Si-N bond breaking by H2O (NH3-assisted, aqueous, Si3N4 cluster model Si(NHSiH3)2(OH)-NHSiH3), microsolvated by 3 extra waters, 1 mol/L etchant, associative route; r2SCAN-D4/SMD//B3LYP-D4 (remark: this method missed its lab check); Gibbs energy ΔG at 25 °C of the third intermediate (an adduct) referenced to infinitely separated reactants 31.7 kJ mol⁻¹; Gibbs energy ΔG of the post-reactive complex relative to the reactants at infinite separation (25 °C) -20.6 kJ mol⁻¹